Calculations on Ba2Ta2O7 (space group Cmcm, No. 63) (temperature: 1500, phases: crystal) with r2SCAN meta-GGA yield an AIMD crystal volume at 1500 K of 15.86 A^3/atom.